Calculated properties

bare CoSi2(111), ending in a Si-Co-Si trilayer, ordered monolayer of the amine C6H7N (R-NH2 → RNH2*, R = phenyl), 3.28 molecules per nm², 2 per cell; rev-vdW-DF2 (remark: this kind of calculation missed its lab check; such tilts were far too large; not every molecule is bonded to the surface); average tail tilt angle from the surface normal 53 °